r2SCAN+rVV10 predicts that the band of the antisymmetric C-H stretch of CH3 bonded to Si (4 modes per cell) at the reacting site after the step O-H* + SiMe3(OMe) → O-SiMe2(OMe)* + CH4 on a-SiO2 surface at a coverage of 4.1 OH/nm² (A_cell = 1.5 nm²) (remark: one small patch, and a learned potential made the glass; the product may have lower forms) has a ⟨d⟩ of the stretching bonds of 1.094 Å and a longitudinal interatomic force constant (Cartesian IFC) of the bond of 30.2 eV/Å².
rev-vdW-DF2 predicts that the band of the Si-Cl stretch of Cl bonded to Si (2 modes per cell) at the reacting site after the step SiH2Cl2(g) → SiH2Cl* + Cl* (at two neighbouring top atoms (bare Si and bare Si)) on Si(111) covered with hydrogen except at the reacting site (A_cell = 1.2 nm²) (remark: the product may have lower forms) has a ⟨d⟩ of the stretching bonds of 2.093 Å.
DFT-PBEsol predicts that the band of the Hf-O stretch of OH bonded to two Hf (the lower in wavenumber of 2 such; one mode per cell) at the reacting site after the step O-HfCl3* + H2O → O-HfCl2(OH)* + HCl (earlier: HfCl4 binds at O-H and loses Cl as HCl) on hydroxylated m-HfO2(-111) (2.3 terminal OH and 2.3 μ-OH per nm²) (A_cell = 1.3 nm²) (remark: the product may have lower forms) has a ⟨d⟩ of the stretching bonds of 2.143 Å.
rev-vdW-DF2 gives the band of the C-H stretch of CH3 bonded to N (the 2nd highest in wavenumber of 3 such; one mode per cell) at the reacting site after the step Ti(NMe2)4 → Ti(NMe2)3* + NMe2* on Ru(0001) with 0.25 ML of O in hcp hollows, (2×2) (A_cell = 1.0 nm²) (remark: the product may have lower forms) a ⟨d⟩ of the stretching bonds of 1.126 Å.
rev-vdW-DF2 predicts that the band of the O-H stretch of hydrogen-bonded OH bonded to Si (one mode per cell) at the reacting site after the step O-H* + HfCl4 → O-HfCl3* + HCl on β-Si3N4(0001) (OH: 6.0 nm⁻², NH: 6.0 nm⁻²) (A_cell = 1.5 nm²) (remark: the product may have lower forms) has a ⟨d⟩ of the stretching bonds of 0.981 Å.
r2SCAN+rVV10 gives the band of the Ga-O stretch of OH2 bonded to Ga (mixed with the torsion of OH bonded to Ga; 4 modes per cell) on GaN(0001) with 0.75 ML OH and 0.25 ML H2O on the top-layer Ga atoms (A_cell = 1.0 nm²) (remark: the slab has an unscreened polarization field) a ⟨d⟩ of the stretching bonds of 1.946 Å, a longitudinal interatomic force constant (Cartesian IFC) of the bond of 7.8 eV/Å² and a weight of the assigned motion in the band of 62 %.
r2SCAN+rVV10 predicts that the band of the antisymmetric N-C stretch of CH3 bonded to N (mixed with the rock of CH3 bonded to N; the lower in wavenumber of 2 such; one mode per cell) at the reacting site after the step SiMe3(NMe2) → SiMe3* + NMe2* on bare Rh(111) (1.0 nm² cell) (remark: the product may have lower forms) has a ⟨d⟩ of the stretching bonds of 1.466 Å, a longitudinal interatomic force constant (Cartesian IFC) of the bond of 17.8 eV/Å² and a weight of the assigned motion in the band of 48 %.
rev-vdW-DF2 predicts that the band of the Ti-O stretch of OH bonded to Ga and Ti (mixed with the Ga-O stretch of O bonded to Ga and Ti; one mode per cell) at the reacting site after the step O-H* + TiCl4 → O-TiCl3* + HCl on amorphous InGaZnO4 with 6.9 OH per nm² (1.2 nm² cell) (remark: one small patch, and a learned potential made the glass; the product may have lower forms) has a ⟨d⟩ of the stretching bonds of 2.044 Å.